Simulation summary

Crystal	Symmetry	System	Theory	Remark	Top optical phonon [cm-1]
Fe2Co3Pd3	No. 69	-	MACE-MPA-0 (machine-learned potential)	without LO-TO splitting	250
Ta4NbV3C4	No. 6	-	MACE-MPA-0 (machine-learned potential)	without LO-TO splitting	605
Fe3CoB4	No. 6	-	PET-OMat-S (machine-learned potential)	without LO-TO splitting	745
CoNiCu2	No. 99	-	EAM (force field)	without LO-TO splitting	301
half-Heusler LaPtBi	No. 216	-	LDA	without LO-TO splitting	138
CdZnSe2	No. 160	-	PET-OMAD-S+D3(BJ) (machine-learned potential)	without LO-TO splitting	222
Rh3Si2	No. 164	under biaxial strain of +2% in the (0001) plane, other dimensions fixed	r2SCAN	without LO-TO splitting	328
InAlO3	-	nanosheet, constrained to the GaAlO3 lattice	PBE	without LO-TO splitting	661
rock-salt YSe	-	under biaxial strain of +2.4% in the (001) plane, other dimensions fixed	LDA	without LO-TO splitting	223
Cd7S5Se2	No. 160	-	MACE-MPA-0 (machine-learned potential)	without LO-TO splitting	271
BaIn2	P4/nmm	-1.5% uniaxial strain along [110]	PET-OMAD-S (machine-learned potential)	without LO-TO splitting	127
NiAs-type TiS	-	(0001) in-plane biaxial strain of +0.75%	r2SCAN	without LO-TO splitting	345